Calculations on a neutral Y vacancy in YScN2 (space group P4/mmm) (32-atom cell, from the pure elements) with DFT-PBEsol (remark: doubtful) yield an E_form of 9.2 eV.
With SevenNet-l3i5 (machine-learned potential), we obtain for the neutral V_Ge defect in tetragonal SrPbGe2O6 (space group No. 123) (30-atom cell, from the pure elements) an E_form of 4.5 eV.